Ga2AlPSb2 (space group P3m1), neutral antimony vacancy (next to 3 Al and 1 Ga), 24 atoms per supercell, pure elements as reference by SevenNet-0 (machine-learned potential) → formation enthalpy 2.2 eV
BiSb3Te6 (space group Cm), neutral tellurium vacancy (site 4 of 6), 30 atoms per supercell, pure elements as reference by DFT-LDA → formation enthalpy 1.5 eV
BaSr2Hf3O9 (space group P4/mmm), neutral hafnium vacancy (site 1 of 2), 30 atoms per supercell, pure elements as reference by PET-OMat-S (machine-learned potential) → formation enthalpy 16.5 eV
In3GaSe3S (space group P3m1), neutral indium vacancy (next to 1 In and 3 Se), 32 atoms per supercell, pure elements as reference by PBE+D3(BJ) → formation enthalpy 2.7 eV
MgAl3B8 (space group Pmmm), neutral B vacancy (site 3 of 3), 48-atom cell, from the pure elements by DFT (PBE) (remark: doubtful: it includes the strain energy of another functional's geometry) → formation enthalpy 2.8 eV
Ga3AlP2As2 (space group R3m), neutral P-on-Ga antisite (next to 3 As and 1 P), 32-atom cell, from the pure elements by DFT (PBEsol) (remark: doubtful) → formation enthalpy 2.2 eV
Hf2ZrTiO8 (space group Pmm2), neutral interstitial copper, 24 atoms per supercell, pure elements as reference by DFT (PBE) → formation enthalpy 3.0 eV
HfZrN2 (space group I41/amd), neutral zirconium vacancy, 32 atoms per supercell, pure elements as reference by PET-OMat-S (machine-learned potential) → formation enthalpy 2.5 eV